DFT results

β-Ga2O3 in C2/m, magnesium substitutional on gallium neighboring a sulfur substitutional on oxygen, charge 0, spin 1/2, on the O site with 3 Ga at a mean 1.91 Å and the Ga site with 6 O at a mean 2.00 Å, about C1 symmetry, nucleus: S with 2 Ga at 2.21 to 2.33 Å, 1 O at 2.49 Å and 1 Mg at 2.55 Å, part of the defect and with the most spin; DD-PBE0 on HSE06 geometries (remark: this charge is never the stable one); quadrupole coupling constant (QCC) eQV_zz/h for sulfur-33: -31.4 MHz; spin-up minus spin-down electron count in the atom's Voronoi cell: 0.608 electrons
diamond cubic Si in Fd-3m, Pt on Si's site next to S on Si's site, charge -1, spin 1/2, about Cs symmetry, nucleus: S with 2 Si at 2.20 Å and 1 Pt at 2.40 Å, part of the defect, 2.4 Å from the atom with the most spin; PBEsol on HSE06 geometries (remark: this charge is never the stable one); quadrupole coupling constant (QCC) eQV_zz/h for sulfur-33: 18.1 MHz; spin-up minus spin-down electron count in the atom's Voronoi cell: 0.020 electrons
wurtzite AlN in P63mc, S on N's site next to Zr on Al's site, charge -1, spin 1/2, about C1 symmetry, nucleus: S with 3 Al at 2.18 to 2.19 Å and 1 Zr at 2.42 Å, part of the defect, 2.42 Å from the atom with the most spin; PBEsol on HSE06 geometries (remark: the ground state is unsure); quadrupole coupling constant (QCC) eQV_zz/h for sulfur-33: 3.30 MHz; spin-up minus spin-down electron count in the atom's Voronoi cell: 0.067 electrons